| Formula | Functional | Remark | Downhill hop rate across the step edge, per path, 25 °C [s⁻¹] | Downhill hop rate across the step edge, per path, 100 °C [s⁻¹] | Downhill hop rate across the step edge, per path, 250 °C [s⁻¹] | Downhill hop rate across the step edge, per path, 400 °C [s⁻¹] |
|---|---|---|---|---|---|---|
| Al monomer at an A step (square microfacet) on Hf(0001) | transition-state theory on r2SCAN+rVV10 with PBEsol's prefactor | this method missed its lab check on barriers; the slab's magnetism may be an artefact | 1.1e-06 | 0.0063 | 120 | 29000 |